Computed values

orthorhombic NiGaSi in Pnma was studied in r²SCAN, where its net spin moment equals 0.0 μB per atom.
Li2Ag8Pb5Mg5S20 in I-4 was studied in r²SCAN, where its shear modulus of elasticity equals 14 GPa and its Young's modulus E equals 39 GPa.